Simulation summary

At the Meep, on r2SCAN with the gap of HSE06 level, GaHfNbO6 [I-4] (gap: HSE06, wavelength: 196, period: 102, width: 30, height: 152) shows a 196 nm transmittance as a wire-grid polarizer of 29 %.